Simulation summary

r2SCAN+rVV10 gives the (001) surface of Sc2W5O2 in I4/mmm a work function of 2.04 eV.